{"compound": "bare (111) face of rhodium", "system": "aniline adsorbed, 0.99 nm² supercell", "method": "r2SCAN+rVV10", "remark": "r2SCAN+rVV10's magnetism here may be an artefact", "shortest adsorbate–surface C–Rh distance (C of the adsorbate, Rh of the surface) [Å]": 2.13, "shortest adsorbate–surface N–Rh distance (N of the adsorbate, Rh of the surface) [Å]": 2.18, "adsorption-induced strain of the molecule's most stretched C–C bond [%]": 6, "net Bader charge on the adsorbed molecule [e]": -0.12}